Computed values

Compound & Case & Method & Remark & Core-level shift (CLS) of Al 2p from its mean binding energy inside the pristine (defect-free) amorphous Al2O3 [eV] \\
\hline
all-amorphous Al2O3-on-In3GaZn2O8 stack & Al atom (bonded to 4 O at 1.74 to 1.84 Å; 2.1 Å from the defect's centre; 5.0 Å into the amorphous Al2O3 from the interface) at an O vacancy (charge 0; 5.2 Å into the amorphous Al2O3 from the interface) in a stack & HSE06 ΔSCF & atoms' shifts narrowly missed their lab check; one small model of the interface; the frozen core made Al's shifts 12% off in test molecules & -0.39 \\